Calculated properties

Zn0.938Cr0.062O [P63mc], random alloy; r2SCAN meta-GGA; formation energy -1.62 eV/atom